First-principles data

Q: What does TPSS give for monoclinic Zn<sub>2</sub>MnCd<sub>3</sub>O<sub>6</sub> (Cm, no. 8) (remark: doubtful: it includes the strain energy of another functional's geometry)?
A: The mixing energy relative to CdZnO<sub>2</sub> and CdMnO<sub>2</sub> in the Cm structure is -7.238 meV atom⁻¹.